crystal, space group, theory, magnetic moment [μB/atom]
RaBaN2H2, P4mm, DFT (r2SCAN), 0.0
titanium(IV) oxide, Pmmn, r2SCAN+D4, 0.0
Cl3 In1 Mg1, Pm-3m, r2SCAN+rVV10, 0.0
F6 Ge3 S2 Si1, P31m, DFT (r2SCAN), 0.0